Task: estimate the ωB97M-V with measured sublimation enthalpies result for the reaction MoH2Cp2(g) + 5/6 (CH3)3CNH2(g) → Mo(s) + 7/3 cyclo[CH2CH2CH2CHCH](g) + 5/6 CH3CN(g) (remark: this method missed its lab check).
Answer: reaction enthalpy at 298 K -0.62 eV

Task: estimate the CCSD(T) with measured sublimation enthalpies result for the reaction Ru(CH3)Cp(CO)2(g) + 8 O2(g) → Ru(s) + 6 CO2(g) + 2 CO(g) + 4 H2O(g).
Answer: reaction enthalpy at 298 K -34.97 eV

Q: What does CCSD(T) with measured sublimation enthalpies give for the reaction Ir(Me-amd)(CO)2(g) → Ir(s) + CH3NC(CH3)NCH2(g) + 2 CO(g) + 1/2 H2(g) (Me-amd: N,N'-dimethylacetamidinate)?
A: The reaction enthalpy at 298 K is 2.01 eV.

Q: What does ωB97M-V with measured sublimation enthalpies give for the reaction Rh(acac)3(g) + 15/2 H2(g) → Rh(s) + 6 CO(g) + 9 CH4(g) (acac: acetylacetonate) (remark: this method missed its lab check)?
A: The reaction enthalpy at 298 K is -2.96 eV.